| compound | symmetry | system | functional | remark | work function [eV] |
|---|---|---|---|---|---|
| CaIrP | - | (100)-oriented film, roughly 8 angstroms thick, using the ordered phase's crystallographic axes, outermost calcium atoms replaced by strontium | DFT (PBEsol) | - | 3.2 |
| CrIr₃(111) surface | Pm3̄m | 6.5-Å-thick slab | r²SCAN+SOC | doubtful | 5.1 |
| CdSn4Te5 | I4 | (110) surface, 13.9 Å film | DFT (PBEsol) | - | 4.3 |
| MgPtPdAl(110) surface | F4̄3m | 8.7-Å-thick slab | r²SCAN+SOC | - | 4.5 |